intermetallic Mn2Ni2Cu (I4mm) / r2SCAN meta-GGA / shear modulus 75.1 GPa / Young's modulus 195 GPa
sodium iron phosphide NaFeP (P4/nmm) / r2SCAN meta-GGA / shear modulus 38 GPa / Young's modulus 91 GPa
Sb2O5 (C2/c) / r2SCAN meta-GGA / shear modulus 89 GPa / Young's modulus 223 GPa
Gd2Rh4CdPb (P4/mmm) / r2SCAN meta-GGA / shear modulus 41 GPa / Young's modulus 112 GPa
praseodymium iron boride PrFe2B6 (Cmmm) / GGA-PBE / shear modulus 166 GPa / Young's modulus 392 GPa
YbSi2 (P6/mmm) / r2SCAN meta-GGA / shear modulus 40 GPa / Young's modulus 103 GPa
Zr2TiO3 (P-62m) / r2SCAN meta-GGA / shear modulus 129 GPa / Young's modulus 324 GPa
β-lithium metatitanate (C2/c) / r2SCAN meta-GGA / shear modulus 79.8 GPa / Young's modulus 196 GPa
scandium nickel boride Sc2NiB2 (Immm) / r2SCAN meta-GGA / shear modulus 104 GPa / Young's modulus 254 GPa
CaAu2O4 (I41/a) / r2SCAN+rVV10 / shear modulus 55 GPa / Young's modulus 142 GPa
orthorhombic vanadium pentoxide (Pmmn) / r2SCAN+rVV10 / shear modulus 40 GPa / Young's modulus 102 GPa
LuAu2Zn (Fm-3m) / r2SCAN meta-GGA / shear modulus 5 GPa / Young's modulus 16 GPa
ordered TlI0.5Br0.5 (Fm-3m) / r2SCAN+rVV10 / shear modulus 9 GPa / Young's modulus 24 GPa
NiAs-type vanadium phosphide (P6_3/mmc) / r2SCAN meta-GGA / shear modulus 111 GPa / Young's modulus 255 GPa
intermetallic Th4Pa3Ru3 (P6_3mc) / r2SCAN meta-GGA / shear modulus 28 GPa / Young's modulus 75 GPa
goethite (iron oxyhydroxide) (Pnma) / r2SCAN meta-GGA / shear modulus 68 GPa / Young's modulus 171 GPa